Computed values

We ran r2SCAN on N2RaV (Cmce, no. 64) and found that its m*h,∥c is 1.6 m_e, its mh* (∥ a) is 1.6 m_e and its effective hole mass parallel to b is 1.9 m_e. When Bi4MnS7 (C2/m, no. 12) is calculated with r²SCAN+rVV10, the m* of holes at 11° from the a-axis is 0.72 m_e, the effective hole mass parallel to b is 1.0 m_e and the effective mass of holes at 11° to the ab-plane normal is 1.0 m_e. When Cl5LiNaY (C2/c, no. 15) is calculated with r²SCAN+rVV10, the hole effective mass mh* at 8° to the [10−1] axis is 3.7 m_e, the effective hole mass parallel to b is 5.0 m_e and the hole effective mass mh* at 17° to the [101] axis is 5.7 m_e. When Na2AmCl6 (P42/mnm) is calculated with r²SCAN+rVV10, the in-plane (ab) hole effective mass is 19 m_e and the m*h,∥c is 2.3 m_e.